compound; symmetry; case; theory; remark; surface energy γ [J/m^2]
GaNbO4 (010) surface; P2/c; 5.6 Å thick layer; r2SCAN meta-GGA; doubtful: the cells may differ in a second way, such as a distortion that only some of them made, so their differences needn't come from the stated change; 0.67
Mg8Bi (101) surface; I4/mmm; 12.1 Å thick layer; optB86b-vdW; doubtful: it includes the strain energy of another functional's geometry; 0.76
CdS (100) surface; P4_2/mnm; 10.6 Å thick layer; DFT (PBEsol); -; 0.29
Ca2RuZn6 (0001) surface; P-3m1; 17.4 Å thick layer; DFT-LDA; doubtful: it includes the strain energy of another functional's geometry; 1.25
UBi2 (101) surface; P4/nmm; 7.9 Å thick layer; DFT (PBEsol); "not the ground state; doubtful"; 0.89
CoAuCu4Sn6; C2/m; (100) surface, 6.2 Å film; SevenNet-0 (machine-learned potential); -; 0.77
Ga4BAs4Sb (11-20) surface; R3m; 7.9 Å thick layer; HISS; doubtful: it includes the strain energy of another functional's geometry; 0.48
NiBi; Cmcm; (100) surface, 7.4 Å film; DFT-LDA; doubtful: it includes the strain energy of another functional's geometry; 1.07